DFT results

When Gd₂Au₂In [P4/mbm, #127] is calculated with MACE-MPA-0 (machine-learned potential), the volume is 25 Å3/atom.
We ran PET-OMAD-S (machine-learned potential) on InGaAl₄Sb₄As₂ [Cm, #8] and found that its volume is 28 Å3/atom.
When Sr₂AgGa [R3m, #160] is calculated with PET-OMat-S (machine-learned potential), the volume is 36 Å3/atom.
We ran MACE-MPA-0 (machine-learned potential) on Co₆PtPd [P4/mmm, #123] (+3.6% uniaxial strain along [110]) and found that its volume is 12 Å3/atom.
When Cs2CuAuC4 [P4/mmm] is calculated with GGA-PBEsol, the volume is 28 Å3/atom.
When TiCu3Al [Cmcm] is calculated with SG4, the volume is 13 Å3/atom.
We ran r²SCAN on PtNi₃Ge₂ [P6̄m2, #187] and found that its volume is 13 Å3/atom.
We ran SevenNet-0+D3(BJ) (machine-learned potential) on La₂Y₃ScS₉ [P3m1, #156] and found that its volume is 23 Å3/atom.